Computed values

r²SCAN+D3(BJ) predicts that an ultrathin sheet of HfS2Te2Zr in P2/m (1 ML) has an average distance from each atom to its closest neighbor of 2.657 Å, a vertical distance between the top and bottom atoms of 3.760 Å, a unit-cell parameter a of 3.799 Å and a unit-cell edge length b of 6.576 Å.
r2SCAN predicts that the thorium nitride fluoride (10-10) surface in R-3m (5.7 Å thin film) has an average distance from each atom to its closest neighbor of 2.266 Å, a film thickness (nucleus to nucleus) of 6.893 Å and a separation of the closest pair of atoms of 2.048 Å.
r2SCAN gives the AgCu2Ni (11-20) surface in R3m (6.6 Å thin film) an average distance from each atom to its closest neighbor of 2.455 Å, a film thickness (nucleus to nucleus) of 5.814 Å and a separation of the closest pair of atoms of 2.327 Å.
PBEsol predicts that a thin (110)-oriented layer of AgAuSc (roughly 7 Å in thickness, outermost Ag sites occupied by Cd) has an average distance from each atom to its closest neighbor of 2.846 Å, a vertical distance between the top and bottom atoms of 5.298 Å and a nearest-neighbour separation between a substitutional atom and the host film of 2.863 Å.
r2SCAN predicts that the Fe2ScV (110) surface in P4/mmm (10.3 Å thin film) has an average distance from each atom to its closest neighbor of 2.432 Å, a film thickness (nucleus to nucleus) of 9.095 Å and a separation of the closest pair of atoms of 2.290 Å.
r2SCAN predicts that the (010) surface of Sc3TaNb2C6 in C2/m (14.3 Å film) has an average distance from each atom to its closest neighbor of 2.183 Å, a film thickness (nucleus to nucleus) of 12.75 Å and a separation of the closest pair of atoms of 2.050 Å.
PBEsol gives the Ag2AsMn2S6 (110) surface in C2/m (15.2 Å thin film) (remark: not the ground state) an average distance from each atom to its closest neighbor of 2.299 Å, a film thickness (nucleus to nucleus) of 13.58 Å and a separation of the closest pair of atoms of 2.219 Å.
HSE06 gives the (100) surface of Bi2Se3 in P21/m (14.4 Å film) an average distance from each atom to its closest neighbor of 2.783 Å, a film thickness (nucleus to nucleus) of 13.66 Å and a separation of the closest pair of atoms of 2.699 Å.
r2SCAN predicts that the Ga4La9 (101) surface in I4/m (9.3 Å thin film) has an average distance from each atom to its closest neighbor of 3.063 Å, a film thickness (nucleus to nucleus) of 8.185 Å and a separation of the closest pair of atoms of 3.005 Å.
r2SCAN predicts that the Al4Mo (100) surface in I4/m (13.1 Å thin film) has an average distance from each atom to its closest neighbor of 2.658 Å, a film thickness (nucleus to nucleus) of 12.51 Å and a separation of the closest pair of atoms of 2.615 Å.
PBEsol gives a (11-20) film of TaCo2NiSi5 (about 8 Å thick (on the ordered crystal's own axes), with Ir for the outermost Co) an average distance from each atom to its closest neighbor of 2.321 Å, a vertical distance between the top and bottom atoms of 6.073 Å and a nearest-neighbour separation between a substitutional atom and the host film of 2.382 Å.
PBEsol gives the (001) surface of Au2Ga5 in C2/c (7.4 Å film) an average distance from each atom to its closest neighbor of 2.573 Å, a film thickness (nucleus to nucleus) of 5.578 Å and a separation of the closest pair of atoms of 2.524 Å.
HSE06 predicts that the Al3As3InSb (11-20) surface in P3m1 (8.3 Å thin film) has an average distance from each atom to its closest neighbor of 2.483 Å, a film thickness (nucleus to nucleus) of 7.136 Å and a separation of the closest pair of atoms of 2.398 Å.
r2SCAN predicts that the Pd4RhY5 (101) surface in P4/mmm (13.5 Å thin film) has an average distance from each atom to its closest neighbor of 2.881 Å, a film thickness (nucleus to nucleus) of 12.57 Å and a separation of the closest pair of atoms of 2.671 Å.
PBEsol predicts that the InPt2U2 (100) surface in P4_2/mnm (3.7 Å thin film) has an average distance from each atom to its closest neighbor of 2.624 Å, a film thickness (nucleus to nucleus) of 2.287 Å and a separation of the closest pair of atoms of 2.328 Å.
r2SCAN gives the C4HfMoTa2 (010) surface in C2/m (7.9 Å thin film) an average distance from each atom to its closest neighbor of 2.116 Å, a film thickness (nucleus to nucleus) of 6.342 Å and a separation of the closest pair of atoms of 2.016 Å.
PBEsol predicts that the FePdRh (110) surface in P4/nmm (5.7 Å thin film) has an average distance from each atom to its closest neighbor of 2.520 Å, a film thickness (nucleus to nucleus) of 3.922 Å and a separation of the closest pair of atoms of 2.457 Å.
r2SCAN predicts that the LaSSeY (11-20) surface in R3m (8.0 Å thin film) has an average distance from each atom to its closest neighbor of 2.769 Å, a film thickness (nucleus to nucleus) of 6.362 Å and a separation of the closest pair of atoms of 2.619 Å.
HSE06 predicts that the (100) surface of CaAl2Se4 in I422 (7.4 Å film) has an average distance from each atom to its closest neighbor of 2.486 Å, a film thickness (nucleus to nucleus) of 6.511 Å and a separation of the closest pair of atoms of 2.378 Å.
r²SCAN+D3(BJ) gives an ultrathin sheet of ordered HfSe1.2Te0.8 in Cm (1 ML) an average distance from each atom to its closest neighbor of 2.720 Å, a vertical distance between the top and bottom atoms of 3.874 Å, a unit-cell parameter a of 3.853 Å and a unit-cell edge length b of 33.24 Å.
r2SCAN predicts that the (110) surface of ZrTiCu in I4mm (8.6 Å film) has an average distance from each atom to its closest neighbor of 2.618 Å, a film thickness (nucleus to nucleus) of 6.593 Å and a separation of the closest pair of atoms of 2.496 Å.
rVV10 gives an ultrathin sheet of carborundum in R3m (1 ML) an average distance from each atom to its closest neighbor of 1.789 Å, a vertical distance between the top and bottom atoms of 0.000 Å and a unit-cell parameter a of 3.099 Å.
r2SCAN predicts that the AgPtScZn (110) surface in F-43m (6.8 Å thin film) has an average distance from each atom to its closest neighbor of 2.660 Å, a film thickness (nucleus to nucleus) of 5.386 Å and a separation of the closest pair of atoms of 2.600 Å.
PBEsol gives the Fe2Si2Th (100) surface in I4/mmm (8.0 Å thin film) an average distance from each atom to its closest neighbor of 2.376 Å, a film thickness (nucleus to nucleus) of 6.193 Å and a separation of the closest pair of atoms of 2.207 Å.